Computed values

Formula & Method & Interface energy per unit area [J m-2] \\
\hline
Ag3In deposited on SiGe(001) & DFT-r2SCAN & 0.74 \\
ZrRh3 on AlN(000-1) & DFT-r2SCAN & 1.94 \\
PdCu3 deposited on O-terminated diamond(001) & DFT-r2SCAN & -0.69 \\
RuO2 deposited on SiGe(110) & DFT-r2SCAN & -4.03 \\
V2AlC on CdSe(0001) & DFT-r2SCAN & 0.09 \\
VIr deposited on CdTe(001) & DFT-r2SCAN & 1.55 \\
Be on AlSb(110) & DFT-r2SCAN & 1.68 \\
VP deposited on β-Ga2O3(100) & DFT-r2SCAN & 1.86 \\
VRh deposited on AlN(10-10) & DFT-r2SCAN & 1.98 \\
MoRh3 on ZnTe(001) & DFT-r2SCAN & 1.29 \\
C49-TiSi2 deposited on InAs(001) & DFT-r2SCAN & 0.37 \\
YAg on Si(001) & DFT-r2SCAN & -0.34 \\
V on AlGaAs2(001) & DFT-r2SCAN & 0.44 \\
NbSn2 deposited on 6H-SiC(0001) & DFT-r2SCAN & 1.61 \\
Na deposited on ZnTe(110) & DFT-r2SCAN & -2.95 \\
Ti3Pt on CdTe(001) & DFT-r2SCAN & 0.44 \\
ZrN on 3C-SiC(110) & DFT-r2SCAN & 2.44 \\
CrB deposited on AlN(0001) & DFT-r2SCAN & 3.54 \\
VSb2 on 6H-SiC(000-1) & DFT-r2SCAN & 1.51 \\
ScSi deposited on O-terminated diamond(111) & DFT-r2SCAN & -5.55 \\
Sn deposited on β-Ga2O3(-201) & DFT-r2SCAN & 0.95 \\
Ir2Si deposited on Si(001), with segregated B & DFT-r2SCAN & 0.20 \\
Mo3Si deposited on Si(001), with segregated B & DFT-r2SCAN & 1.38 \\
ScAu deposited on CdZnTe2(110) & DFT-r2SCAN & -0.23 \\
VPd2 on AlGaN2(0001) & DFT-r2SCAN & 1.51 \\
TiSi2 deposited on Si(001), with segregated Zn & DFT-r2SCAN & 1.49 \\
Ni2Si deposited on AlSb(001) & DFT-r2SCAN & 0.99 \\
IrSi deposited on AlGaN2(000-1) & DFT-r2SCAN & 1.73 \\
V on InGaAs2(110) & DFT-r2SCAN & 0.08 \\
VCoSi deposited on AlN(000-1) & DFT-r2SCAN & 3.12 \\
Li on Ga2AsSb(110) & DFT-r2SCAN & -2.83 \\
YAs deposited on AlP(001) & DFT-r2SCAN & 0.97 \\